Simulation summary

Ru2Al3 [I4/mmm], [100] axis strained uniaxially by +1% by PET-OMat-S (machine-learned potential) → strain energy 0.861 meV/atom, σ_uniaxial (tensile > 0) 2.039 GPa
Ba3SrTa2O9 [P-3m1], +2% biaxial strain in the (0001) plane, other dimensions held by r2SCAN → strain energy 10.72 meV/atom, average in-plane stress (σxx + σyy)/2 (tensile > 0) 5.279 GPa
zinc-blende GaSb, +1.6% (111) biaxial strain by PET-OMat-S (machine-learned potential) → strain energy 4.849 meV/atom, average in-plane stress (σxx + σyy)/2 (tensile > 0) 1.531 GPa
Si5C3 [R3m], [0001] axis strained uniaxially by +2% by MACE-MPA-0 (machine-learned potential) → strain energy 2.438 meV/atom, σ_uniaxial (tensile > 0) 2.956 GPa
CsKZrF6 [P312], -4.5% (10-10) biaxial strain by PBEsol → strain energy 6.163 meV/atom, average in-plane stress (σxx + σyy)/2 (tensile > 0) -0.978 GPa
orthorhombic CuGeO3, under biaxial strain of +1% in the (001) plane, other dimensions fixed by MACE-MPA-0+D3(BJ) (machine-learned potential) (remark: not the ground state) → strain energy 1.315 meV/atom, average in-plane stress (σxx + σyy)/2 (tensile > 0) 1.717 GPa
AlN [Fm-3m], +2.4% shear deformation between [110] and [001] by MEAM (force field) → strain energy 4.175 meV/atom, shear stress τ 6.525 GPa
Pb3CdS2Se2 [R3m], [11-20] axis strained uniaxially by -1.5% by PBEsol → strain energy 1.015 meV/atom, σ_uniaxial (tensile > 0) -0.858 GPa
AlSb [P6_3/mmc], +2% (0001) biaxial strain by LDA (remark: doubtful) → strain energy 3.570 meV/atom
ordered In0.2Al0.8As0.2Sb0.8 [R3m], [11-20] axis strained uniaxially by +1.5% by SOGGA → strain energy 1.269 meV/atom, σ_uniaxial (tensile > 0) 0.980 GPa
ZrRhBi [F-43m], under biaxial strain of +2% in the (001) plane, other dimensions fixed by SCAN → strain energy 16.48 meV/atom, average in-plane stress (σxx + σyy)/2 (tensile > 0) 5.856 GPa
ordered Ga0.25Al0.75P0.25As0.75 [Cm], -1.5% (010) biaxial strain by GFN1-xTB (tight binding) → strain energy 3.863 meV/atom, average in-plane stress (σxx + σyy)/2 (tensile > 0) -1.890 GPa
Ga2SiS [I-42d], +1% uniaxial strain along [100] by r²SCAN+D4 → strain energy 0.471 meV/atom, σ_uniaxial (tensile > 0) 0.718 GPa
hexagonal Sb2Te, +1.6% uniaxial deformation along [1-100], cell otherwise fixed by HSE06+D3(BJ) → strain energy 2.279 meV/atom, σ_uniaxial (tensile > 0) 1.562 GPa
wurtzite-derived Mg2PN3, [001] axis strained uniaxially by +1% by BLYP → strain energy 0.480 meV/atom, σ_uniaxial (tensile > 0) 1.497 GPa
CoGa2 [P4/mmm], under biaxial strain of +2% in the (110) plane, other dimensions fixed by MACE-MPA-0 (machine-learned potential) → strain energy 10.04 meV/atom, average in-plane stress (σxx + σyy)/2 (tensile > 0) 5.109 GPa
AuAlS2 [P2/c], +2.25% uniaxial strain along [001], other dimensions held by r²SCAN+rVV10 → strain energy 4.087 meV/atom, σ_uniaxial (tensile > 0) 3.058 GPa
VFe4AlSi2 [R-3m], -2.25% biaxial strain in the (10-10) plane, other dimensions held by SevenNet-l3i5 (machine-learned potential) → strain energy 23.95 meV/atom, average in-plane stress (σxx + σyy)/2 (tensile > 0) -16.03 GPa
wurtzite BP [P63mc], +1.5% biaxial strain in the (11-20) plane by r2SCAN → strain energy 7.408 meV/atom, average in-plane stress (σxx + σyy)/2 (tensile > 0) 6.591 GPa
Cs2PdH4 [P42/mnm], +1.2% uniaxial strain along [001] by LDA → strain energy 0.117 meV/atom, σ_uniaxial (tensile > 0) 0.152 GPa
KMg4SbBi2 [P4/mmm], +0.8% uniaxial strain along [001] by r2SCAN → strain energy 0.215 meV/atom, σ_uniaxial (tensile > 0) 0.270 GPa
Cs3F2Br [P-3m1], under biaxial strain of -4.5% in the (10-10) plane, other dimensions fixed by PBEsol+D3 → strain energy 24.01 meV/atom, average in-plane stress (σxx + σyy)/2 (tensile > 0) -3.130 GPa
ordered CdSnAs0.5Sb1.5 [C2], +3% uniaxial deformation along [100], cell otherwise fixed by GAM → strain energy 4.735 meV/atom, σ_uniaxial (tensile > 0) 1.548 GPa
RbBe2F5 [C2], +4.5% shear deformation between [001] and [010] by PET-OMAD-S (machine-learned potential) → strain energy 1.177 meV/atom, shear stress τ 0.580 GPa
alpha-PbO2, [100] axis strained uniaxially by +0.5% by SCAN → strain energy 0.547 meV/atom, σ_uniaxial (tensile > 0) 0.621 GPa
Ga2Al4PNAs4 [Cm], +3% shear deformation between [001] and [010] by r2SCAN → strain energy 3.214 meV/atom, shear stress τ 1.719 GPa
AlB2N3 [P3m1], +2% (11-20) biaxial strain by PBEsol → strain energy 12.34 meV/atom, average in-plane stress (σxx + σyy)/2 (tensile > 0) 13.03 GPa
Ca3AlO [Pm-3m], -1% uniaxial strain along [110] by MACE-MPA-0 (machine-learned potential) → strain energy 0.558 meV/atom, σ_uniaxial (tensile > 0) -0.777 GPa
Li2O [Fm-3m], +1% uniaxial strain along [001] by PBEsol+D3(BJ) → strain energy 0.492 meV/atom, σ_uniaxial (tensile > 0) 2.033 GPa
Ag2HgSnS4 [I-42m], [001] axis strained uniaxially by -0.5% by PBEsol → strain energy 0.049 meV/atom, σ_uniaxial (tensile > 0) -0.129 GPa
Mg3Cd3Se5Te [P3m1], -2.4% uniaxial strain along [0001], other dimensions held by vdW-DF2 → strain energy 4.010 meV/atom, σ_uniaxial (tensile > 0) -1.656 GPa
Rb2BiSbO4 [C2], [100] axis strained uniaxially by +3% by r2SCAN → strain energy 1.920 meV/atom, σ_uniaxial (tensile > 0) 0.965 GPa